Computed values

When the (110) surface plane of CsCl-type VMn (4.0 Å thick film) is calculated with revPBE (remark: doubtful), the density of states within about 0.2 eV of the Fermi level is 1.279 states/eV per atom.